Calculated properties

A-lanthanum oxide, Al(La)-V(O) associate, charge -2, spin 1, on the O site with 4 La at a mean 2.39 Å, about C1 symmetry, nucleus: La with 7 O at 2.32 to 2.78 Å, 3.84 Å from the atom with the most spin; DD-PBE0 on HSE06 geometries (remark: hardly checked against measurements for such a metal; the ground state is unsure; probably depends on the cell's size; the orbital term is left out, and may be large; the isotropic part lacks core polarization); isotropic hyperfine constant a_iso of ¹³⁹La 18.5 MHz; ¹³⁹La dipolar hyperfine term A_dip (A∥ = A_iso + 2A_dip) -0.31 MHz